Computed values

| crystal | functional | remark | enthalpy change of the reaction at 298 K [kJ/mol] |
|---|---|---|---|
| the gas-phase ligand exchange HfH2F2 + SiH4 → HfH3F + SiH3F | CCSD(T)//ωB97X-D3(BJ) | not checked against measurements | 120.2 |